Ru3GaAl2 (space group Cmmm)
functional: PBEsol
lowest optical phonon at the zone centre (negative if imaginary): 87.98 cm⁻¹

MgSc2Pd3 (space group P-3m1)
functional: MACE-MPA-0 (machine-learned potential)
lowest optical phonon at the zone centre (negative if imaginary): 47.68 cm⁻¹

Ni$_2$Pt$_2$W (space group C2/m)
functional: SevenNet-0 (machine-learned potential)
remark: doubtful: it relaxed to a cell whose proportions differ from the given one's by over 8%
lowest optical phonon at the zone centre (negative if imaginary): 98.29 cm⁻¹

Zr5Fe4Co (space group P4/mmm)
functional: EAM (force field)
lowest optical phonon at the zone centre (negative if imaginary): 68.54 cm⁻¹